First-principles data

r²SCAN+rVV10 gives RuO4 on hydroxylated wurtzite ZnO(0001) (5.6 bridging OH/nm²) (non-dissociative adsorption, θ = 0.92 nm⁻²) (remark: the gap nearly closes, so it's sensitive to the cell and method; the slab has an unscreened polarization field; a bond of the surface opens) a shortest bond from adsorbate O to surface Zn of 2.08 Å, a shortest hydrogen bond (O-H···O, from the surface's H to the acceptor) of 2.28 Å and a largest change in Ru-O bond length on adsorption of 0.067 Å.